Task: estimate the BLYP result for the point defect v(Sc)[0] in InSc4N5 (I4/m) (30-atom simulation cell) (remark: doubtful).
Answer: total magnetic moment per cell 0.901 μB

Task: estimate the r²SCAN result for the point defect v(Mo)[0] in MoZrN2 (P-6m2) (32-atom simulation cell, with respect to the elemental phases).
Answer: defect formation enthalpy ΔHf -0.29 eV

Q: What does GGA-PBEsol give for a slab model of the (001) surface of NiFe2O3 (approximately 13 Å thick)?
A: The density of states within about 0.2 eV of the Fermi energy is 0.729 states/eV per atom, the spin polarisation near the Fermi level is -83.38 % and the largest local magnetic moment (spin contribution) is 3.591 μB.

Q: What does WC give for the SC16 gallium arsenide (110) surface (film 12.2 angstroms in thickness)?
A: The calculated Eg^dir is 0.268 eV.
In experiments on bulk GaAs (cubic, F-43m), the band gap is 1.42 eV (direct).

Q: What does GGA-PBE give for GeSi4C5 (I-4m2)?
A: The length of lattice vector a is 3.129 Å, the unit-cell parameter c is 22.11 Å, the density is 3.759 g/cc, the average distance from each atom to its closest neighbor is 1.908 Å and the average distance d_avg from Ge to the 4 nearest atoms is 1.969 Å.

Q: What does PET-MAD-S 1.6 (machine-learned potential) give for Ca2HgSn (I4/mmm)?
A: The atomic volume is 28.1 Å^3/atom.

Task: estimate the DFT-LDA result for the AlMo3 (010) surface (Immm) (film 8.8 angstroms in thickness).
Answer: density of states within about 0.2 eV of the Fermi energy 0.864 states/eV per atom

Q: What does GGA-PBE give for the point defect Al(Ge) in α-cristobalite germanium dioxide (P41212) (substitution level 1/8)?
A: The total magnetic moment per cell is 1 μB and the largest local magnetic moment (spin contribution) is 0.122 μB.

Q: What does DFT-LDA give for a (0001)-oriented surface of Y2O3 (yttrium oxide) (R-3c) (film 15.2 angstroms in thickness)?
A: The IP is 3.83 eV.

Task: estimate the GGA-PBEsol result for a (100)-oriented surface of OsS2 (osmium disulfide) (Pnnm) (film 4.5 angstroms in thickness).
Answer: specific surface energy 2.41 J/m2

Q: What does GGA-PBEsol give for the (111) surface of C (Fd-3m) (4.1 Å film, hydrogen-capped)?
A: The IP is 4.10 eV.

Task: estimate the GGA-PBEsol result for the point defect H(i)[0] in benitoite (TiBaSi3O9) (28-atom simulation cell).
Answer: total magnetic moment per cell 1 μB and largest local magnetic moment (spin contribution) 0.404 μB

Q: What does PET-OMat-S (machine-learned potential) give for Zn2Mg (Cmcm)?
A: The formation energy from the elements is -0.06 eV/atom.
Experiment gives Zn2Mg (ε) a formation enthalpy of -32.7 kJ/mol.

Q: What does WC give for the (001) surface of FeB-type TiSi (Pnma) (5.0 Å film)?
A: The vacuum work function is 4.11 eV.

Task: estimate the r²SCAN result for Nb2TaNa3O9 (Amm2) (remark: doubtful).
Answer: mh* (harmonic average over directions) 1.634 m0

Task: estimate the CHGNet 0.3.0 (machine-learned potential) result for a (100)-oriented surface of Pd4S (tetrapalladium sulfide) (P-421c) (film 7.8 angstroms in thickness).
Answer: specific surface energy 0.70 J/m2

Q: What does r²SCAN give for PbSi2Ge3 (Cm) (remark: doubtful: it includes the strain energy of another functional's geometry)?
A: The formation energy from the elements is 0.19 eV/atom.

Q: What does optB88-vdW give for CsI3 (cesium triiodide) (Pnma)?
A: The formation energy from the elements is -1.29 eV/atom.
Measurements on it find a formation enthalpy of -361 kJ/mol (orthorhombic).

Task: estimate the rev-vdW-DF2 result for an ultrathin sheet of FeBr3 (iron(III) bromide) (R-3) (1 ML).
Answer: net magnetization 1.25 μB per atom

Task: estimate the PET-OMat-S (machine-learned potential) result for Ga4In2As5N (Cm) (remark: doubtful: the cell and its end members may not have kept one structure).
Answer: energy of mixing ΔE_mix (reference states: InGa2N3 and InGa2As3, both in space group Cmc21) 119.3 meV/atom

Task: estimate the GGA-PBE result for the rock-salt cadmium telluride (110) surface (film 6.4 angstroms in thickness).
Answer: density of states within about 0.2 eV of the Fermi energy 0.420 states/eV per atom

Q: What does GGA-PBEsol give for Cu4Li3NaO4 (Imm2)?
A: The polycrystalline transverse sound velocity is 2.683 km/s and the Debye temperature (elastic) is 386.4 K.

Task: estimate the GGA-PBEsol result for the Zn5S3SeTe (100) surface (Imm2) (film 5.9 angstroms in thickness).
Answer: IP 5.11 eV

Q: What does GGA-PBEsol give for the Al2SiO5 (001) surface (Cmcm) (film 9.1 angstroms in thickness)?
A: The conduction band minimum below the vacuum level is 2.84 eV.